Task: estimate the DFT (PBEsol) result for a (11-20)-oriented surface of CuPt-ordered AlGaAs2 (d_slab = 12.1 Å).
Answer: mean nearest-neighbour distance 2.448 Å, geometric slab thickness excluding atomic radii 10.55 Å and shortest nearest-neighbor distance 2.429 Å